Ba2LaTe3 in P-3m1; r²SCAN+rVV10; field gradient Vzz (Ba) -1.57 ×10²¹ V/m²; field gradient's asymmetry (Ba) 0.00; quadrupole coupling size (Ba) 8.94 MHz; highest NQR line (Ba) 4.47 MHz; field gradient Vzz (La) 1.05 ×10²¹ V/m²; field gradient's asymmetry (La) 0.00